First-principles data

Compound  Space group  Theory  Shear modulus G [GPa]  E [GPa]  measured
Th4P3S  R-3m  r²SCAN  53  137  -
Mg2MnGa3  Cmcm  r²SCAN  41  102  -
barium metasilicate  P1̄  r²SCAN  25  66  -
Ca₂BaN₂  P3̄m1  r²SCAN+rVV10  28  74  -
LiAlSe2  Pna21  r²SCAN+rVV10  19  51  -
Bi5Ir2O12  C2/m  r²SCAN  48  128  -
beta-Zr₂N₂S  -  r²SCAN+rVV10  80  207  -
rocksalt hafnium(IV) carbide  -  r²SCAN  195  463  shear modulus 193 GPa (polycrystal, 298 K, C/Hf 0.967, adjusted to zero porosity), Young's modulus 480 GPa (ceramic)